Simulation summary

| compound | symmetry | functional | formation energy [eV per atom] |
|---|---|---|---|
| ordered InAs0.25Sb0.75 | P3m1, trigonal | SevenNet-0 (machine-learned potential) | -0.13 |
| BaMg2P2 | I4/mmm, tetragonal | PBEsol | -0.93 |